Simulation summary

r²SCAN+rVV10 run on HCl/GeO₂(110) (rutile, 8.4 molecules nm⁻² adsorbed on the clean surface), removal of one surface atom as H2O(g), 1.07 nm² surface cell (remark: not checked against measurements; an upper bound; sensitive to the slab's thickness) finished: energy of removal at the most favourable site found, using surface ligands where any are needed = 1.14 eV
rev-vdW-DF2//r²SCAN+rVV10 run on β-Si3N4(10-10) with 4.5 NH2 and 4.5 NH per nm², after adsorbing 1.5 HF per nm², removal of one surface atom as NH3(g), 1.32 nm² cell (remark: not checked against measurements; an upper bound) finished: energy of removal at the most favourable site found, using surface ligands where any are needed = 0.46 eV
rev-vdW-DF2//r²SCAN+rVV10 run on initially clean NbN(100) with 5.2 nm⁻² of N replaced, each by 3 Cl, removal of one surface atom as NbCl(g), 0.78 nm² surface cell (remark: not checked against measurements; a rebuilt layer, which a real surface needn't reach; an upper bound; the slab may be too thin) finished: energy of removal at the most favourable site found, using surface ligands where any are needed = 5.60 eV
rev-vdW-DF2//r²SCAN+rVV10 run on 4H-SiC(000-1), with one H on each top C atom, after replacing 12.2 H per nm² by Cl, removal of one surface atom as SiCl(g), 0.98 nm² cell (remark: not checked against measurements; a rebuilt layer, which a real surface needn't reach; an upper bound; on the hexagonally stacked one of this polytype's two terraces) finished: energy of removal at the most favourable site found, using surface ligands where any are needed = 6.09 eV
HSE06//r²SCAN+rVV10 run on α-Al₂O₃(11̄02) (initially bare) at a coverage of 8.2 HF/nm², removal of one surface atom as H2O(g), 1.22 nm² surface cell (remark: not checked against measurements; an upper bound) finished: energy of removal at the most favourable site found, using surface ligands where any are needed = 2.49 eV
r²SCAN+rVV10 run on H-terminated Ge(110) (one H per top Ge atom) with 4.4 H per nm² additionally adsorbed, removal of one surface atom as GeH3(g), 1.36 nm² surface cell (remark: not checked against measurements; a rebuilt layer, which a real surface needn't reach; an upper bound) finished: energy of removal at the most favourable site found, using surface ligands where any are needed = 2.70 eV
HSE06//r²SCAN+rVV10 run on F-terminated Si(111) (one F per top Si atom) with 3.5 F per nm² additionally adsorbed, removal of one surface atom as SiF2(g), 1.15 nm² surface cell (remark: not checked against measurements; a rebuilt layer, which a real surface needn't reach; an upper bound) finished: energy of removal at the most favourable site found, using surface ligands where any are needed = 1.95 eV
r²SCAN+rVV10 run on O-covered Nb(110) at a coverage of 9.8 O atoms/nm², starting from the clean surface, removal of one surface atom as NbO2(g), 0.92 nm² surface cell (remark: not checked against measurements; an upper bound) finished: energy of removal at the most favourable site found, using surface ligands where any are needed = 7.76 eV
RPBE//r²SCAN+rVV10 run on anatase TiO₂(001) with 5.5 HBr per nm² adsorbed on the clean surface, removal of one surface atom as TiBr4(g), 1.28 nm² surface cell (remark: not checked against measurements; a rebuilt layer, which a real surface needn't reach; an upper bound; the starting surface has a lower form) finished: energy of removal at the most favourable site found, using surface ligands where any are needed = 0.19 eV
r²SCAN+rVV10 run on F-covered Au(100) at a coverage of 8.9 F atoms/nm², starting from the clean surface, removal of one surface atom as AuF2(g), 1.34 nm² surface cell (remark: not checked against measurements; a rebuilt layer, which a real surface needn't reach; an upper bound) finished: energy of removal at the most favourable site found, using surface ligands where any are needed = 2.94 eV
RPBE//r²SCAN+rVV10 run on (101̄0) surface of GaN, capped with one NH₂ per top-layer Ga and one H per top-layer N, after uptake of 1.0 HCl per nm², removal of one surface atom as NH3(g), 0.99 nm² surface cell (remark: not checked against measurements; an upper bound) finished: energy of removal at the most favourable site found, using surface ligands where any are needed = -0.05 eV
RPBE//r²SCAN+rVV10 run on initially bare In0.5Ga0.5As(110), after adsorbing 11.0 Cl per nm², removal of one surface atom as InCl3(g), 1.46 nm² cell (remark: not checked against measurements; a rebuilt layer, which a real surface needn't reach; an upper bound; the alloy is an ordered stand-in) finished: energy of removal at the most favourable site found, using surface ligands where any are needed = 0.15 eV